amorphous In-Ga-Zn oxide (In:Ga:Zn = 1:1:2), Ga atom (bonded to 4 O; 3.70 Å from the defect) at an O vacancy holding two H (charge 0; as two H on metals; the missing O was bonded to 2 In and 2 Zn; nearest metals Zn at 1.8 Å, In at 2.2 Å, In at 2.4 Å, Zn at 2.6 Å and Ga at 3.3 Å) by HSE06 on r2SCAN geometries (remark: such values missed their lab check; a learned potential made the glass) → ⁷¹Ga quadrupolar coupling constant C_Q -23.6 MHz
diffusion of the pair of substitutional Mg and a vacancy on Si sites along the (011) twin boundary in C54 TiSi2, with a the shortest axis and c the longest by DFT-r2SCAN (remark: not checked against measurements) → migration barrier along [100] 1.64 eV, migration barrier along [01-1] 1.58 eV, minimum migration barrier over directions, relative to the bulk value 0.48 eV, migration barrier in the easiest direction minus the bulk's, plus the segregation energy -0.19 eV
SiHCl2 adsorbed on the CO-precovered Si-terminated Mo3Si(110) surface (3.0 CO/nm²), 1.35 nm² cell by r2SCAN+rVV10//rev-vdW-DF2 (remark: the same calculation in rev-vdW-DF2 missed its lab check on clean surfaces) → formation energy referenced to gas-phase HCl, SiH4 and H2 -2.87 eV, shift in adsorption energy vs. the clean surface (positive if weaker) 0.03 eV
HfZrO4 in Pc, Al_{Zr}-W_{Hf}, polar orthorhombic phase, Hf and Zr in alternate (001) planes, charge 0, spin 1/2, about C1 symmetry, nucleus: Zr with 7 O at 2.03 to 2.31 Å, 3.45 Å from the atom with the most spin by DFT-HSE06 (remark: not checked against measurements) → quadrupolar coupling constant of ⁹¹Zr 20.0 MHz, nuclear quadrupole coupling asymmetry η 0.72
reaction Ru(PhEt)(chd)* → Ru(chd)* + PhEt* on Ru(10-15) precovered with 5.9 NH per nm², 1.69 nm² cell, PhEt: ethylbenzene, chd: 1,3-cyclohexadiene by harmonic transition-state theory on optB88-vdW//rev-vdW-DF2 (remark: the same calculation in rev-vdW-DF2 missed its lab check on clean surfaces' barriers; a bond is so stretched that an adsorbate may be little more than its pieces; the layer rearranges into a higher form than its reference, and a lower one may exist; an adsorbate's ring lies on the surface, and has nearly left its metal; it may split as it lands; the search may have missed a lower arrangement of the layer; may be too fast, as any rise to the separated fragments isn't counted) → log10(kf/s⁻¹) at 200 °C 8.9, log10(kf/s⁻¹) at 300 °C 9.6, log10(kf/s⁻¹) at 400 °C 10.1
amorphous 1:4:1 indium-gallium-zinc oxide, Ga atom (bonded to 5 O at 1.86 to 2.15 Å), defect-free, quenched sample 4 by DFT-r2SCAN (remark: such values missed their lab check; a learned potential made the glass) → ⁷¹Ga quadrupolar coupling constant C_Q 20.2 MHz, asymmetry parameter of the nuclear quadrupole interaction 0.66
non-crystalline Ga-Zn oxide of metal composition Ga:Zn = 2:1, Ga atom (with a share of the trapped electrons; neighbours O at 1.85, 1.86 and 1.86 Å; nearest metal Ga at 2.41 Å; 3.45 Å from the defect) at interstitial H (charge -1; as a hydroxyl; nearest metals Ga at 2.3 Å, Zn at 2.5 Å, Ga at 2.7 Å, Zn at 2.8 Å and Ga at 2.9 Å) by HSE06 on r2SCAN geometries (remark: such values missed their lab check; a learned potential made the glass; metals trap two of the electrons) → ⁷¹Ga quadrupolar coupling constant C_Q 13.1 MHz, asymmetry parameter of the nuclear quadrupole interaction 0.65
cubic diamond (C), Al_{C}-V_{C}, charge -1, spin 1, about D3d symmetry, nucleus: C with 3 C at 1.51 to 1.52 Å and 1 Al at 2.02 Å, with the most spin, mean of 6 alike by r2SCAN on HSE06 geometries → N↑ − N↓ in the atom's Voronoi cell 0.225 electrons
Hf in P6_3/mmc, Pd_{i} center by RPBE on r2SCAN geometries (remark: not checked against measurements) → Pd defect formation energy (reference: elemental bulk Pd) 1.72 eV
amorphous Ga-Zn oxide (Ga:Zn = 1:1), O atom (neighbours Ga at 1.86 Å (which has 3 O), Ga at 1.89 Å (4 O), Zn at 1.99 Å (4 O); H at 2.16 Å; 2.16 Å from the defect) at an O vacancy with one H 3.9 Å away (charge -1; as H on metal; the missing O was bonded to 3 Ga; the metals nearest to the vacant site are Ga at 1.3 Å, Ga at 1.5 Å, Zn at 1.8 Å, Zn at 3.2 Å and Zn at 3.3 Å) by DFT-r2SCAN (remark: not checked against measurements; a learned potential made the glass; metals trap two of the electrons; without the cell's charged background, about 0.2 eV higher per unit of positive charge; with the core hole its sign may differ) → initial-state ΔBE(O 1s) vs. the O mean in the defect-free film -0.08 eV, defect-induced initial-state shift in the O 1s binding energy of the same atom -0.74 eV
Ru2Al3 in I4/mmm, freestanding 1.09 nm thick membrane with (110) surface orientation, made, 5 atomic layers, 300 K, current along [1-1-1] by RPBE on rescaled r2SCAN geometries (remark: not checked against measurements) → ballistic electrical conductance per unit width with a rigid -0.2 eV shift of the Fermi level 4.64 G₀/nm, ballistic electrical conductance per unit width with a rigid -0.1 eV shift of the Fermi level 4.47 G₀/nm, ballistic electrical conductance per unit width with a rigid +0.1 eV shift of the Fermi level 5.29 G₀/nm, ballistic electrical conductance per unit width with a rigid +0.2 eV shift of the Fermi level 5.41 G₀/nm
interstitial O near the interface of SiO2 on the polar faces of GaN, 5.1 Å into the GaN from interface 2, the N face, (000-1), of GaN against SiO2, bonded to 4 Ga at charge +2, bonded to 3 Ga at charge -2 by DFT-HSE06 (remark: one site in one model; this method missed its lab check; includes rebonding) → offset ΔQ of the potential energy minima in the configuration coordinate diagram, 0/-2 9.3 amu^½ Å
HfO2 in Pca2_1, Ta_{Hf}-H_{i}, charge -3, spin 1/2, about C1 symmetry, nucleus: Hf with 8 O at 2.03 to 2.61 Å, 3.65 Å from the atom with the most spin by DFT-HSE06 (remark: hardly checked against measurements for such a metal; the electron may be partly the host's own; the isotropic part lacks core polarization) → ¹⁷⁷Hf Fermi contact hyperfine interaction 17.9 MHz, ¹⁷⁷Hf dipolar HFC A_dip (A∥ = A_iso + 2A_dip) 0.46 MHz
rutile SnO2 in P42/mnm, W on Sn's site, charge +1, spin 1/2, about D2h symmetry, nucleus: O with 3 Sn at 2.06 Å, 3.61 Å from the atom with the most spin, mean of 4 alike by DFT-HSE06 (remark: sensitive to the k-mesh) → isotropic ¹⁷O hyperfine constant A_iso -1.09 MHz, ¹⁷O anisotropic HFCC A_aniso (A∥ = A_iso + 2A_aniso) 0.23 MHz, ¹⁷O CQ 6.72 MHz, nuclear quadrupole coupling asymmetry η 0.07, N↑ − N↓ in the atom's Voronoi cell 0.001 electrons
Ni in Fm-3m, Br migration by the interstitial mechanism, ferromagnetic by RPBE (remark: not checked against measurements; the small cell strains the interstitial, raising its energy; the small cell strains the saddle, raising its energy) → migration barrier for 3D diffusion without ZPE correction 0.47 eV, Em (3D diffusion, with ZPE) 0.47 eV
bare GaAs(110) with an in-plane strain of +3.0%, neutral Zn atom on Ga's site, 1.44 nm² cell by r2SCAN+rVV10 → mean Zn–host bond length ⟨d⟩ at a site in the outermost atomic layer 2.44 angstrom, mean Zn–host bond distance with Zn in the 2nd atomic layer 2.49 angstrom, average zinc–host bond length (zinc in the third atomic layer) 2.48 angstrom, average Zn–host bond length in the fourth layer 2.47 angstrom, average Zn–host bond length for Zn in the sixth atomic layer 2.47 angstrom
Co(acac)2 adsorbed on Al/Co-terminated CoAl(110) precovered with 4.4 C2H5 per nm², 1.6 nm² cell, acac: acetylacetonate by rev-vdW-DF2 (remark: this method missed its lab check on clean surfaces; the program warned about an electronic state; it binds differently on the clean surface) → shift in adsorption energy vs. the clean surface (positive if weaker) 2.31 eV
surface reaction HCOOH* → CHOH* + O* over Ir(111) in the presence of 1.9 adsorbed acac groups per nm², 1.61 nm² cell, acac: acetylacetonate by harmonic transition-state theory on optB88-vdW//rev-vdW-DF2 (remark: the same calculation in rev-vdW-DF2 missed its lab check on clean surfaces' barriers; any barrier to entering the layer is left out) → log10(reaction probability per collision from the gas) at 300 °C, site blocking by the layer ignored -6.2
dissociative electron attachment to gas-phase MnI(CO)3 yielding Mn(CO)3⁻ + I by CCSD(T)//ωB97X-D3(BJ) (remark: not checked against measurements; some of this molecule's thresholds have a large triples correction; a ground state's spin is unsure) → thermochemical threshold at 0 K 1.97 eV
h-BN in P63/mmc, N on B's site next to a vacancy of B, at the measured lattice, charge +1, spin 1, about C2v symmetry, nucleus: N with 1 N at 1.36 Å and 2 B at 1.44 to 1.45 Å, 1.36 Å from the atom with the most spin, mean of 2 alike by DFT-HSE06 → ¹⁴N principal hyperfine coupling constant (smallest in magnitude) -3.38 MHz, ¹⁴N HFC principal value Aii (second largest in magnitude) -4.00 MHz, largest-magnitude principal value of the ¹⁴N hyperfine tensor 4.14 MHz, core spin-polarisation contribution to the ¹⁴N Fermi contact term -2.19 MHz
H-passivated Ge(111) surface with one H per top-layer Ge, ordered monolayer of the alkyne C6H10 (Ge-H* + R-C≡CH → Ge-CH=CHR*, R = butyl), 3.61 molecules per nm², 1 per cell by rev-vdW-DF2 (remark: this kind of calculation missed its lab check) → film thickness from the topmost atom of the uncoated substrate to the topmost atom of the monolayer, ignoring hydrogen 5.8 angstrom
HfSiO4 in I4_1/amd, Cu_{Hf} center, net spin 1 μB at charge -2 and 0 μB at charge -3 by HISS (remark: such barriers missed their lab check, and real ones can be far lower) → classical barrier for electron capture at charge state -2 (configuration-coordinate diagram) 0.35 eV, Eb (Marcus), electron capture, q = -2 0.32 eV
non-crystalline In-Ga oxide of metal composition In:Ga = 1:2, O atom (bonded to 2 In and 2 Ga; 2.80 Å from the defect) at an O vacancy holding one H (charge +1; as H on metal; the missing O was bonded to 2 Ga; nearest metals Ga at 1.8 Å, Ga at 2.0 Å, Ga at 2.7 Å, In at 3.3 Å and In at 3.6 Å) by DFT-r2SCAN (remark: not checked against measurements; a learned potential made the glass; without the cell's charged background, about 0.2 eV higher per unit of positive charge; with the core hole its sign may differ) → initial-state ΔBE(O 1s) vs. the O mean in the defect-free film 0.91 eV, defect-induced initial-state shift in the O 1s binding energy of the same atom 0.27 eV
InGaAs2, lattice As atom given an initial recoil energy, CuAu-ordered zinc blende structure, bonded to 2 Ga and 2 In, 144-atom cell at 0 K, kicked along [-1 0.25 0.08], 41° from pointing at a bonded neighbour, on a line that passes 1.6 Å from the Ga atom 1.9 Å ahead, one trajectory after a recoil of 17.2 eV by r2SCAN molecular dynamics → distance of the primary knock-on atom (PKA) from its initial position at 677.07 fs 4.10 angstrom
reaction Sc(MeCp)3* → Sc(cyclo[C(CH2)CHCHCHCH])(MeCp)2* + H* on Sc/Si-terminated ScSi(010) (axes c < a < b) by RPBE//rev-vdW-DF2 → ETS − E(gas-phase reactant) 1.00 eV
bare monoclinic WO3(001), reaction InMe3 → InMe2* + Me* (dissociative adsorption), 1.08 nm² cell by RPBE//r2SCAN+rVV10 (remark: r2SCAN+rVV10 missed its lab check on barriers; a higher saddle may lie on the way; a lower path may exist; the saddle covers only a later part of the step) → barrier height with respect to the start of the path 0.62 eV, energy of the transition state above the separated reactants 1.17 eV, maximum uphill energy along the reaction pathway, from any state to any later one 1.20 eV
reaction [WO2(C2H4O2)2(OH)2](aq) ⇌ [WO2(C2H3O2)2(OH)(H2O)]⁻(aq) + H⁺(aq), ligand, in any protonation state: acetate by DLPNO-CCSD(T)/CBS//B3LYP-D4 plus ωB97M-V/SMD solvation with no outer waters and a literature proton hydration energy (remark: the same calculation in ωB97M-V/SMD missed its lab check; the method's mean absolute error on like measurements is 4.4 log units) → −log Ka at 25 °C 0.8
SiH2Cl2* → SiHCl2* + H* on NiSi(111) (Ni/Si-terminated) with 1.9 nm⁻² of preadsorbed N,N'-dimethylacetamidinate, 1.54 nm² cell, Me-amd: N,N'-dimethylacetamidinate by harmonic transition-state theory on optB88-vdW//rev-vdW-DF2 (remark: the same calculation in rev-vdW-DF2 missed its lab check on clean surfaces' barriers; an adsorbed state may be short-lived; the barrier may be too high, as the path starts above the reactants' lowest state; the layer rearranges into a higher form than its reference, and a lower one may exist; the search may have missed a lower arrangement of the layer; the saddle is mainly another motion than the bond's breaking) → log10(kf/s⁻¹) at 200 °C 6.5, log10(kf/s⁻¹) at 300 °C 7.4, log10(kf/s⁻¹) at 400 °C 8.1
SiFI adsorbed on Si-terminated HfSi(210) (axes b < c < a) by optB88-vdW//rev-vdW-DF2 (remark: the same calculation in rev-vdW-DF2 missed its lab check) → ΔE_form (ref. HF(g), SiH4(g), HI(g), H2(g)) -3.06 eV
fully strained Al0.25Ga0.75N epilayer on GaN(0001), Ga atom (bonded to 3 N at 1.95 to 2.00 Å; 1.9 Å from the defect's centre; 3.5 Å into the GaN from the interface at the Ga face (0001) of GaN) at an N vacancy (charge 0; spin moment 1 μB; 4.2 Å into the GaN from the interface at the Ga face (0001) of GaN) in a stack by PBEsol ΔSCF on HSE06 geometries (remark: atoms' shifts narrowly missed their lab check; one small model of the interface; the alloy is an ordered stand-in) → initial-state component of the Ga 2p CLS vs. the same atom in the defect-free cell 0.34 eV, ΔEB^final(Ga 2p), screening term only, vs. the same atom without the defect -0.57 eV
non-crystalline In-Ga oxide of metal composition In:Ga = 2:1, 12 O atoms (those within 4 Å of the defect) at an O vacancy (charge +2; the missing O was bonded to 2 In and 1 Ga; nearest metals Ga at 1.9 Å, In at 2.5 Å, In at 2.8 Å, In at 3.2 Å and In at 3.6 Å) by DFT-r2SCAN (remark: not checked against measurements; a learned potential made the glass; includes a lasting rearrangement of the glass; without the cell's charged background, about 0.2 eV higher per unit of positive charge) → mean O 1s ΔBE (initial state, same atoms, defective minus defect-free) -0.09 eV
Si, Au_{Si}-Na_{i}, charge +1, spin 1/2, about Cs symmetry by DD-PBE0 on HSE06 geometries (remark: the ground state is unsure) → total gold spin population 0.14 electrons, total sodium spin population 0.01 electrons, total silicon spin population 0.85 electrons